Calculated properties

Formula; Symmetry; Functional; V/N [Å³/atom]
Er₂Pd₅Au₅; C2/m, no. 12; r²SCAN; 17.3
Ag7In6; R-3m; r²SCAN; 20.7